formula  symmetry  system  method  HSE06 band gap with 12% exact exchange [eV]  expt.
Fe$_2$O$_3$  C2  share: 12  HSE06 with 12% exact exchange  1.23  Fe2O3 (R-3c): band gap 2.1 eV (300 K)